Calculated properties

tau-manganese aluminum in P4/mmm by HSE03 (remark: doubtful) → volume per atom 15 A^3/atom
CuAlSeS in Cc by HSE → density 4.136 g/cm³, average nearest-neighbor distance 2.313 Å, cell parameter a 7.760 Å, unit-cell edge length b 7.761 Å, c-axis lattice parameter 6.597 Å, angle β between the conventional lattice vectors a and c 125.4 deg
Si5GeP8 in Cc by r²SCAN → effective mass of electrons 0.44 m₀
Zr2CuPdAl2 intermetallic in C2/m by SevenNet-l3i5 (machine-learned potential) → volume per atom 17 A^3/atom